DFT results

We ran r2SCAN+rVV10 on a free-standing β-Ga2O3 (010) slab (C2/m phase) with 10 cation layers (both surfaces with 3 × (2 F in place of one O) per 69 Å² cell each, indexed to a 12.2 Å × 3.0 Å × 5.8 Å cell) (remark: not checked against measurements) and found that its surface stress along the cell's 5.81 Å edge (positive if tensile) is -1.31 N/m, its surface stress perpendicular to the cell's 5.81 Å edge (positive if tensile) is 0.86 N/m and its magnitude of the shear surface stress along the cell's 5.81 Å edge is 0.87 N/m.